Computed values

double perovskite NaLa2OsO6 by DFT-r2SCAN → first-neighbor distance r(Os–O) 1.97 angstrom, first-neighbor distance r(Na–O) 2.27 angstrom, first-neighbor distance r(La–O) 2.39 angstrom
BiMgO3 (space group R3) by DFT-r2SCAN → first-neighbor distance r(Mg–O) 2.04 angstrom, first-neighbor distance r(Bi–O) 2.10 angstrom
Sc4InS2 (space group Cmcm) by DFT-r2SCAN → first-neighbor distance r(Sc–S) 2.53 angstrom, first-neighbor distance r(Sc–In) 2.94 angstrom
La2FeSbO7 (space group Imma) by r2SCAN+U → first-neighbor distance r(Sb–O) 1.99 angstrom, first-neighbor distance r(Fe–O) 2.04 angstrom, first-neighbor distance r(La–O) 2.28 angstrom
CaB4O6F2 (space group P-1) by DFT-r2SCAN → first-neighbor distance r(B–O) 1.35 angstrom, first-neighbor distance r(B–F) 1.46 angstrom, first-neighbor distance r(Ca–F) 2.24 angstrom
NdTa3O9 (space group P21/m) by DFT-r2SCAN → first-neighbor distance r(Ta–O) 1.84 angstrom, first-neighbor distance r(Nd–O) 2.44 angstrom
Ba(PF6)2 (space group P-4m2) by r2SCAN+rVV10 → first-neighbor distance r(P–F) 1.56 angstrom, first-neighbor distance r(Ba–F) 2.77 angstrom
BiTiRuO6 (space group P312) by DFT-r2SCAN → first-neighbor distance r(Ru–O) 1.95 angstrom, first-neighbor distance r(Ti–O) 1.96 angstrom, first-neighbor distance r(Bi–O) 2.36 angstrom
MgInGaSe4 (space group I-4) by r2SCAN+rVV10 → first-neighbor distance r(Ga–Se) 2.41 angstrom, first-neighbor distance r(Mg–Se) 2.57 angstrom, first-neighbor distance r(In–Se) 2.59 angstrom
ZrS (space group P4/nmm) by DFT-r2SCAN → first-neighbor distance r(Zr–S) 2.62 angstrom
CuTiO3 (space group P-1) by DFT-r2SCAN → first-neighbor distance r(Ti–O) 1.84 angstrom, first-neighbor distance r(Cu–O) 1.92 angstrom
InSbTe2 (space group R3m) by r2SCAN+rVV10 → first-neighbor distance r(Sb–Te) 3.05 angstrom, first-neighbor distance r(In–Te) 3.19 angstrom
Sc3Sb2Te (space group P63/mmc) by r2SCAN+rVV10 → first-neighbor distance r(Sc–Sb) 2.87 angstrom, first-neighbor distance r(Sc–Te) 3.01 angstrom
YInV2O8 (space group I-4m2) by DFT-r2SCAN → first-neighbor distance r(V–O) 1.70 angstrom, first-neighbor distance r(In–O) 2.22 angstrom, first-neighbor distance r(Y–O) 2.24 angstrom
CsSrF3 (space group Pm-3m) by DFT-r2SCAN → first-neighbor distance r(Sr–F) 2.38 angstrom, first-neighbor distance r(Cs–F) 3.37 angstrom
L12 Mn3Ge (space group Pm-3m) by DFT-r2SCAN → first-neighbor distance r(Mn–Ge) 2.69 angstrom, dNN(Mn–Mn) 2.69 angstrom